1. vacancy-ordered double perovskite Rb2TeBr6 in Fm-3m: HSE06@PBE calculated Eg^dir 2.934 eV
2. W4CoAl7 in Imm2, on the lattice of Ti4CoAl7: DFT-PBE mean density of states in a window of roughly ±0.4 eV centred on EF 0.710 states/eV per atom
3. Hf2VRh in P4/mmm: DFT-r2SCAN mean density of states in a window of roughly ±0.2 eV centred on EF 0.959 states/eV per atom, average Fermi velocity 3.418 10⁵ m/s
4. Ru3Co2Cu in Pm, -1% uniaxial strain along [010]: DFT-PBE maximum distance from Co to its first-shell neighbors 2.741 Å, average lateral strain 0.295 %
5. W2MoS9 in Cmmm, at 1 GPa: DFT-r2SCAN mean density of states in a window of roughly ±0.4 eV centred on EF 0.546 states/eV per atom
6. SiGe2 in P-6m2: GFN1-xTB (tight binding) V/N 23.5 Å³/atom
7. face-centered cubic Pd: DFT (LDA) mean density of states in a window of roughly ±0.2 eV centred on EF 2.049 states/eV per atom, average Fermi velocity 3.074 10⁵ m/s, G_VRH 58.80 GPa, E_VRH 162.4 GPa, elastic stiffness coefficient c11 271.9 GPa, elastic stiffness coefficient c12 204.3 GPa [lab value: shear modulus 43.44 GPa (fcc (A1)), Young's modulus 121 GPa, C11 227.1 GPa (cubic, single crystal), C12 176 GPa (fcc, 298 K)]
8. Al8P3As5 in Pm: GFN1-xTB (tight binding) V/N 21.5 Å³/atom
9. YSc4N5 in C2/m, +1% biaxial strain in the (001) plane: DFT (LDA) V/N 11.7 Å³/atom
10. GeSi2O6 in C222, at 6 GPa: r2SCANh calculated Eg^dir 6.149 eV
11. In3Ga3Al2N8 in Cm, +3% biaxial strain in the (100) plane, other dimensions held: DFT-PBE effective mass of electrons 0.09 m_e
12. TaNbMo2Al12 in Pmmm, -3% biaxial strain in the (001) plane: DFT-PBEsol calculated band gap 0.00 eV
13. Na3Sb in Pmm2, +2.4% uniaxial strain along [010]: RPBE (remark: doubtful) mean density of states in a window of roughly ±0.2 eV centred on EF 0.224 states/eV per atom, average Fermi velocity 6.642 10⁵ m/s
14. NbOI2, sheet: DFT-HSE06 EA 4.02 eV
15. HfSi3O8 in C2/m: AM05 V/N 8.9 Å³/atom
16. Li2GeMoO6 in R-3, at 8 GPa: DFT-PBEsol V/N 9.1 Å³/atom